Crystal & System & Functional & Remark & Harmonic normal-mode frequency [cm⁻¹] \\
\hline
amorphous SiO$_2$ surface carrying 4.1 × 10¹⁴ OH/cm² & loss peak (mostly the O-H stretch of hydrogen-bonded OH bonded to Si; the lower in wavenumber of 2 such) in the infrared difference spectrum (after less before, reacting groups only, field normal to the surface, 20 cm-1 line width) of the step O-H* + O-Hf(C5H5)(NMe2)2* → (O)2Hf(C5H5)(NMe2)* + HNMe2 (earlier: HfCp(NMe2)3 binds at O-H and loses NMe2 as HNMe2), 1.5 nm² supercell & r²SCAN+rVV10 & such values missed their lab check in r2SCAN+rVV10; one small patch, and a learned potential made the glass; the product may have lower forms & 3025 \\